LaAc (space group P4/mmm) by DFT (r2SCAN) → theoretical energy gap 0.00 eV
Cd2AsPSe6 (space group R3, No. 146) by PET-OMAD-S+D3(BJ) (machine-learned potential) → arithmetic mean of the Voigt and Reuss shear moduli 19.66 GPa, isotropic Young's modulus in the Voigt–Reuss–Hill (VRH) scheme 50.15 GPa, Γ-point frequency of the computational cell's topmost phonon branch 424.0 cm⁻¹, ΔH_mix relative to CdPSe3 (R-3) and CdAsSe3 (R-3) 3.860 meV/atom, VRH Poisson's ratio 0.275
In2AlSb2As(11-20) (space group P3m1, No. 156), film thickness 4.4 Å by r2SCAN+rVV10 → electron affinity 3.62 eV
AlGa3PAs2Sb (space group P1, No. 1), neutral interstitial P, 32-atom supercell, elemental reference states by r2SCAN+D3(BJ)-ATM (remark: doubtful: it includes the strain energy of another functional's geometry) → defect formation energy 2.65 eV
Zr2VN3 (space group P-3m1), C substituting for N (next to 3 V and 3 Zr), 1 in 12 by DFT (PBEsol) (remark: doubtful) → DOS near E_F (about ±0.4 eV) 0.438 states/eV per atom
InGaSSe (space group P-6m2) by PBE0 → theoretical largest energy gap near the Fermi level 2.228 eV, theoretical E_gap (HOMO-LUMO) 2.228 eV
GaSc5N6 (space group P-6m2, No. 187) by hybrid DFT (HSE06) → theoretical largest energy gap near the Fermi level 2.102 eV, theoretical E_gap (HOMO-LUMO) 2.102 eV
Ga2Al3P5 (space group Cm), (010) surface, 3.9 Å film by DFT (r2SCAN) → electron affinity 3.67 eV
Ti2CN(010) (space group C2/m, No. 12), film thickness 4.5 Å by DFT (PBEsol) → theoretical energy gap 0.00 eV
TiN(110), film thickness 7.4 Å by PW91 (remark: doubtful: it includes the strain energy of another functional's geometry) → surface energy γ 2.90 J/m^2
CoNiCu(11-20) (space group P3m1, No. 156), film thickness 6.2 Å by DFT (PBEsol) → surface energy γ 2.46 J/m^2
Mo6PtAl (space group Pm-3, No. 200), Zn-on-Al substitution, sublattice concentration 1/4 by DFT (PBE) → DOS near E_F (about ±0.4 eV) 0.717 states/eV per atom
HfSeTe (space group P3m1), P substituting for Se, 1 in 9 by PBE+D3(BJ) → unit-cell parameter a 3.782 angstrom, lattice constant c 6.366 angstrom, average of the 3 shortest interatomic distances from the doping site 2.514 angstrom, per-atom volume change ΔV/V_0 -0.620 %
rock-salt CdS (space group Fm-3m), (001) surface, 8.1 Å film by PET-OMat-S (machine-learned potential) → surface energy γ 0.29 J/m^2
NbTi3C4 (space group R-3m, No. 166) by DFT (PBE) → unit-cell parameter a 3.098 angstrom, lattice constant c 30.23 angstrom
GeSb2Se4 (space group R3m, No. 160) by revTPSS (remark: doubtful: the gap is so narrow that the bands may be inverted) → harmonic average of the effective mass of holes over crystal directions 0.171 m0